Computed values

Calculations on InP/In0.5Al0.1875Ga0.3125As on InP(001) with HSE06 + spin-orbit coupling yield a conduction band discontinuity ΔE_c (positive if higher in In₀.₅Al₀.₁₈₇₅Ga₀.₃₁₂₅As) of -0.111 eV, a valence band discontinuity ΔE_v (positive if higher in InP) of -0.342 eV, a calculated bandgap of InP of 1.384 eV and a calculated bandgap of In₀.₅Al₀.₁₈₇₅Ga₀.₃₁₂₅As of 0.931 eV. Calculations on chalcopyrite AgInTe₂(110)/cubic CdTe(110) with r2SCAN+rVV10 with dielectric-dependent hybrid r2SCAN band edges (remark: not checked against measurements) yield a valence band discontinuity ΔE_v (positive if higher in AgInTe₂) of 0.39 eV and a conduction band discontinuity ΔE_c (positive if higher in AgInTe₂) of -0.30 eV.